Calculations on CoPd12Au3 (P4/mmm) with DFT-r2SCAN yield a D(E_F) with spin-orbit interaction of 1.01 per eV per atom.
With DFT-r2SCAN, we obtain for Ag2AuZn (P4/mmm) a D(E_F) with spin-orbit interaction of 0.28 per eV per atom.
Calculations on Sr4NTe2 (No. 139) with r2SCAN+rVV10 yield a D(E_F) with spin-orbit interaction of 0.40 per eV per atom.
With DFT-r2SCAN, we obtain for hafnium zirconium nitride (Hf12ZrN7) (No. 148) a D(E_F) with spin-orbit interaction of 0.60 per eV per atom and a cohesive energy per atom with spin-orbit coupling (SOC) of 6.90 eV per atom.